vdW-DF-cx predicts that GaRhSr₂ in R3m (remark: doubtful) has a mean carrier speed at the Fermi energy of 4.151 10⁵ m/s.
MACE-MPA-0 (machine-learned potential) predicts that CuNiSr₂Sb₂ in P6̄m2 (-1.2% biaxial strain parallel to (0001)) (remark: without LO-TO splitting) has a highest phonon wavenumber at q = 0 (without LO–TO splitting) of 189 1/cm.